Simulation summary

Task: estimate the TM result for Cs4Pb4I7Cl5 (Pm) (remark: doubtful: it includes the strain energy of another functional's geometry).
Answer: E_mix (ref. CsPbI₃ and CsPbCl₃, both Pnma) 33.22 meV/atom

Task: estimate the PBEsol result for ClCsI₂Pb (Pmn2₁).
Answer: E_mix (ref. CsPbI₃ and CsPbCl₃, both Pnma) 10.35 meV/atom